{"compound": "MgSnF6", "space_group": "Fm-3m, No. 225", "system": "external pressure of 16 GPa", "method": "DFT-r2SCAN", "static dielectric constant": 5}
{"compound": "BaSrNF", "space_group": "R3m, No. 160", "method": "PET-MAD-S 1.6 (machine-learned potential)", "bulk modulus [GPa]": 51}
{"compound": "PbCd5Te6", "space_group": "R3, No. 146", "method": "optPBE-vdW", "calculated band gap [eV]": 0.4}
{"compound": "Zr3NiPdCuAl3", "space_group": "P-6, No. 174", "method": "vdW-DF2", "volume [Å³/atom]": 18}
{"compound": "LaAgIn5", "space_group": "P4/mmm, No. 123", "method": "DFT-r2SCAN", "lattice constant a [Å]": 4.873, "lattice constant c [Å]": 7.621, "density [g/cm³]": 7.533, "mean distance to the nearest neighbour [Å]": 3.011, "mean distance from In to its 11 nearest neighbours [Å]": 3.286}
{"compound": "SrAgSCl", "space_group": "P4/nmm, No. 129", "method": "DFT-r2SCAN", "volume [Å³/atom]": 23}
{"compound": "Cu2Ga2Se3Te", "space_group": "C2", "method": "rev-vdW-DF2", "volume [Å³/atom]": 24}
{"compound": "Ba2IrZnO6", "space_group": "Fm-3m, No. 225", "system": "(001) plane strained biaxially by +1%", "method": "PET-OMat-S (machine-learned potential)", "remark": "not the ground state", "volume [Å³/atom]": 14}